Computed values

* cubic Dy2O3, point defect K_Dy, Wyckoff 8a site, 6-fold coordinated by O, mean neighbour distance 2.28 Å: HSE06 (remark: a charge may not be stable) emission bandwidth at 300 K for electron capture by a center of charge -1 0.65 eV
* OH-terminated α-cristobalite SiO2(101) with 4.9 single Si-OH groups per nm², band of the Si-O stretch of OH bonded to Si (mixed with the bend of OH bonded to Si; motion of the slab's own bonds; 6 modes per cell) at the reacting site before the step O-H* + SiMe3(NMe2) → O-SiMe3* + HNMe2, simulation cell of 1.6 nm²: PBEsol (remark: such values missed their lab check in r2SCAN+rVV10) mean harmonic wavenumber weighted by IR intensity 906 cm⁻¹
* GaSb in F-43m, C on Sb's site at the Sb core of the 30° Shockley partial, Burgers vector 1/6⟨112⟩, line along ⟨110⟩, glide plane (111), core structure: glide set, with its core atoms paired along the line, one defect per 17.3 Å of line: r2SCAN (remark: this method missed its lab check in Si; includes the potential of a charged line, which depends on the cell) Eb to the dislocation (q = -1, Eb > 0 attractive) 0.62 eV
* Al atom occupying an interfacial Si site in the NiSi2(111)/3C-SiC(111) coincidence structure (both slabs Si-terminated), preferred site, area per solute 1.13 nm², surface cell ratio 9:13, relative rotation 13.9°, residual SiC strain 2.9% / 2.9%: r2SCAN (remark: an idealized interface, with no sites tried inside the SiC) d_min(Al-Ni) at the Al solute 2.38 angstrom, d_min(Al-Si) at the Al solute 2.68 angstrom, Bader charge on the Al solute atom 2.17 e, V_Voronoi of the Al solute 14.3 Å3
* Ti diffusion along the coincidence interface of Cu(111) with Ta-terminated WC-type TaN(0001), periodic interface cell with 4:3 surface cells, 30° between the lattices, TaN strain -0.6% × -0.6%: r2SCAN (remark: this method missed its lab check; an idealized interface) migration energy of the Ti–vacancy pair on Cu sites along [-101] 0.66 eV, migration energy of the Ti–vacancy pair on Cu sites along [1-21] 0.66 eV
* amorphous InGaZnO4 generated with a cooling rate of 3 K/ps, O atom (bonded to 1 Ga and 2 Zn; 3.08 Å from the defect) at an O vacancy with one H 2.9 Å away (charge -1; as H on metal; the missing O was bonded to 3 In; the metals nearest to the vacant site are In at 1.9 Å, In at 1.9 Å, In at 2.0 Å, Zn at 2.9 Å and Ga at 3.5 Å): r2SCAN (remark: such values missed their lab check; a learned potential made the glass; metals trap two of the electrons, and in HSE06 such forms are almost never as stable as charge +1; includes a lasting rearrangement of the glass) ¹⁷O quadrupolar coupling constant C_Q 5.04 MHz, electric field gradient asymmetry parameter 0.26
* monoclinic ZrO2 in P21/c, S on O's site, charge -1, spin 1/2, on the O site with 3 Zr at a mean 2.09 Å, about C1 symmetry, nucleus: Zr with 6 O at 2.15 to 2.29 Å and 1 S at 2.42 Å, with the most spin: PBEsol on HSE06 geometries (remark: hardly checked against measurements for such a metal; the orbital term is left out, and may be large; the isotropic part lacks core polarization) ⁹¹Zr anisotropic hyperfine coupling constant b (A∥ = a + 2b) 7.65 MHz
* a-HfO2 (6.7 OH/nm²), Cl atom (in C2H6ClSi; bonded to Si; accepting an H bond from O) of reacted SiMe2Cl2 (split into C2H6ClSi (on O) and Cl (on Hf)), adsorption density 0.84 nm⁻²: r²SCAN on r²SCAN+rVV10 geometries (remark: one small patch, and a learned potential made the glass; other products may be lower) ground-state Bader charge of Cl -0.79 e, Bader atomic charge q(Cl) in the core-hole final state, hole charge counted 0.01 e, adsorbate Bader electron gain in the core-hole state (overstates charge transfer) 0.10